Task: estimate the harmonic transition-state theory on optB88-vdW//rev-vdW-DF2 result for SiBrCH3(ads) → SiCH3(ads) + Br(ads) on the Mo(110) surface (remark: the same calculation in rev-vdW-DF2 missed its lab check on barriers; the saddle is mainly another motion than the bond's breaking).
Answer: 200 °C forward rate constant, log10(k/s⁻¹) 11.8, 300 °C forward rate constant, log10(k/s⁻¹) 11.9, 400 °C forward rate constant, log10(k/s⁻¹) 12.0 and log10 of the backward rate constant in site⁻¹ s⁻¹ at 300 °C and unit coverages -4.2

Task: estimate the DFT (PBEsol) result for the band of the scissor of BH2 bonded to two Si (one mode per cell) at the reacting site after the step BH3(g) + H* → BH2* + H2(g) (at a surface Si atom) on H-terminated Si(001)-(2×1) (2.4 nm² supercell) (remark: not checked against measurements; other bonds also changed, which the equation doesn't show; the product may have lower forms).
Answer: infrared intensity per cell for polarization perpendicular to the surface 2.9 km/mol

Task: estimate the DFT (r2SCAN) result for a Ga atom (bonded to 4 O; 3.47 Å from the defect) at interstitial H (charge -1; as a hydroxyl; nearest metals Ga at 2.4 Å, Ga at 2.5 Å, Ga at 2.6 Å, Ga at 2.8 Å and Zn at 3.0 Å) in Ga-Zn-O in the amorphous phase (Ga:Zn at. ratio 2:1) (remark: such values missed their lab check; a learned potential made the glass; metals trap two of the electrons; includes a lasting rearrangement of the glass).
Answer: ⁷¹Ga quadrupolar coupling constant C_Q 14.1 MHz and EFG tensor asymmetry 0.16

Q: What does PBEsol on r²SCAN geometries give for Ir diffusion by exchange with a vacancy in divanadium nitride (V2N) (P-31m, no. 162) (at a V lattice site with a paired V vacancy, rich limits bounded by the pure elements or by spontaneously forming vacancies, no competing compounds included) (remark: the same calculation in r2SCAN missed its lab check; diffusion in real samples may be far faster)?
A: The activation energy for diffusion including vacancy formation in the vanadium-rich limit is 5.28 eV and the activation energy for diffusion including vacancy formation in the nitrogen-rich limit is 3.59 eV.